Simulation summary

According to PBEsol, Ni solute at the fcc Rh Σ7 (321)[-111] STGB (substitutional at Rh site, 1.23 solute atoms/nm²) (remark: the functionals differ on the solute's moment) has a μ(Ni solute) of 0.00 Bohr magnetons.